* Cs2FeGaS4 [C2], +3% biaxial strain in the (001) plane, other dimensions held: LDA largest spin moment on one atom 3.326 μB, energy relative to the unstrained cell 5.806 meV/atom, mean in-plane stress, positive in tension 1.133 GPa